At the DFT-PBEsol level, Y2Fe3RhGe4(103) surface (space group P-4m2) (ISPIN = 1) shows a surface formation energy of 1.64 J/m².